Computed values

Compound & Space group & Case & Method & Remark & Result \\
\hline
Ba$_{3}$Al$_{2}$Sn$_{2}$ & Immm & r2SCAN-optimized geometry with lattice parameters a < b < c & LAK & - & ballistic-limit conductance per cross-sectional area, current crossing the (001) plane 0.0449 ×10¹⁵ S/m²; ballistic-limit conductance per cross-sectional area, current crossing the (100) plane 0.187 ×10¹⁵ S/m²; ballistic-limit conductance per cross-sectional area, current crossing the (010) plane 0.144 ×10¹⁵ S/m²; ballistic-limit conductance per cross-sectional area, current crossing the (110) plane 0.179 ×10¹⁵ S/m²; ballistic-limit conductance per cross-sectional area, current crossing the (101) plane 0.183 ×10¹⁵ S/m²; ballistic-limit conductance per cross-sectional area, current crossing the (011) plane 0.141 ×10¹⁵ S/m² \\
gaseous ReBr⁺ & - & sextet, cation of: rhenium monobromide & ωB97X-D3(BJ) & - & Hirshfeld partial charge on rhenium 0.89 e; Hirshfeld partial charge on bromine 0.11 e; Hirshfeld spin density on Re 4.71; Hirshfeld spin density on Br 0.29 \\
contact between the (110) face of body-centered cubic tungsten and the (0001) face of VSi$_{2}$ in the C40 structure & - & from bottom to top, interface supercell of 10:4 surface cells, strain no more than 0.5%, close-packed rows 4° off those of the crystal before & LAK + Landauer transport & the same calculation in r2SCAN missed its lab check on sharp joins of pure metals; an idealized interface & RA product 3.96 fΩ m²; R̄ (incident from bottom W) 75.9 %; ⟨R⟩ from the top VSi$_{2}$ side 57.0 %; area-normalised Landauer conductance, G/A 0.1677 ×10¹⁵ S/m² \\
the reaction Al(C2H5)3Cl* + RuCl3* → Al(C2H5)2Cl* + Ru(C2H5)Cl3* on Al-terminated RuAl(100) & - & - & harmonic transition-state theory on optB88-vdW//rev-vdW-DF2 & the same calculation in rev-vdW-DF2 missed its lab check on barriers; a pose with a barely broken bond is lower; a bond is so stretched that an adsorbate may be little more than its pieces; close to its periodic image, so may depend on the cell's size; the barrier may be far too high, as the path may not begin at the reactant's lowest pose; only an estimate, as no saddle converged & log₁₀(k$_{1}$/s⁻¹), forward step, per site with θ = 1 for each adsorbed reactant, T = 200 °C -1.5; log₁₀(k$_{1}$/s⁻¹), forward step, per site with θ = 1 for each adsorbed reactant, T = 300 °C 0.5; log₁₀(k$_{1}$/s⁻¹), forward step, per site with θ = 1 for each adsorbed reactant, T = 400 °C 1.9 \\
out-diffusion of hydrogen at the (100) face of iridium & - & areal density 1.7 H atoms/nm², from the strongest binding site no more than 2.15 Å below the surface to the strongest one on it, ignoring tunnelling & RPBE + harmonic transition-state theory on rescaled rev-vdW-DF2 geometries and vibrations & the real surface reconstructs, unlike this one & decadic logarithm of the 200 °C rate coefficient in s⁻¹ 9.6; decadic logarithm of the 300 °C rate coefficient in s⁻¹ 10.1; decadic logarithm of the 400 °C rate coefficient in s⁻¹ 10.5 \\
O-deficient site (V_O) with added F close to the a-HfO$_{2}$/a-In$_{3}$GaZn$_{2}$O$_{8}$ interface & - & at a depth of 0.5 Å in amorphous In$_{3}$GaZn$_{2}$O$_{8}$ from interface 2 & HISS & one site in one model; the defect moves or rebonds away from this site; a lower structure may be missing; not checked against measurements & passivation reaction energy referenced to F$_{2}$ molecules, with the Fermi level at mid-gap of amorphous In$_{3}$GaZn$_{2}$O$_{8}$ (negative = exothermic) -2.77 eV; passivation energy relative to HF less 1/2 H$_{2}$, E$_{F}$ at midgap of amorphous In$_{3}$GaZn$_{2}$O$_{8}$ (negative if exothermic) 0.27 eV \\
gas-phase dissociation SiMe2(NiPr2)⁻ → SiMe2⁻ + NiPr2 & - & - & ωB97M-V//ωB97X-D3(BJ) & not checked against measurements & fragmentation energy at 0 K 3.36 eV \\
atomic H coadsorbed with Cp on Ru(0001) (Cp preadsorbed at 1.3 per nm²) & - & slab area 1.59 × 10⁻¹⁴ cm² per cell & optB88-vdW//rev-vdW-DF2 & the same calculation in rev-vdW-DF2 missed its lab check on clean surfaces & formation energy relative to H$_{2}$(g) -0.55 eV \\